Calculated properties

Q: What does r2SCAN+rVV10 give for RuO4 adsorbed on a full inhibitor layer of 2,2,6,6-tetramethyl-3,5-heptanedione (enol) (bound by Hthd + OH* → C11H19O2* + H2O; 1.4 per nm²) on a-SiO₂ (4.1 OH/nm²) (1.45 nm² cell) (remark: not checked against measurements; one patch of a glass that a learned potential made; the reference layer relaxed to a lower form; the slab has a lower form)?
A: The ΔE_ads for the molecularly adsorbed state (negative = stable) is -0.50 eV.